DFT results

DFT-r2SCAN run on AuGaS2 [R-3m], at 600 K finished: frequency ω at which the normalized cumulative κL reaches 50% = 43 cm-1, frequency ω at which the normalized cumulative κL reaches 90% = 158 cm-1
r²SCAN+U run on LaFeTeO6 [P-31c] finished: rms displacement of La along c at 298 K = 0.066 angstrom, square root of the mean-square displacement (MSD) of La along an axis normal to c at 298 K = 0.087 angstrom, rms displacement of Fe along c at 298 K = 0.088 angstrom, square root of the mean-square displacement (MSD) of Fe along an axis normal to c at 298 K = 0.066 angstrom, rms displacement of Te along c at 298 K = 0.068 angstrom, square root of the mean-square displacement (MSD) of Te along an axis normal to c at 298 K = 0.059 angstrom